Computed values

Ca(111)–W-terminated WC(0001) interface | r2SCAN+rVV10 | work of interfacial separation per unit area 2.21 J/m2 | interfacial work of adhesion (bounded above by 2γ of the metal) 1.12 J/m2 | Young's contact angle 0 deg | interlayer distance at the interface 2.84 Å